First-principles data

## barium silver silicide BaAg₄Si₂ [Cmmm, No. 65]
DFT (r2SCAN) results
average volume of barium atoms by Bader partitioning: 24.5 Å3
average volume of silver atoms by Bader partitioning: 19.8 Å3
average volume of silicon atoms by Bader partitioning: 19.9 Å3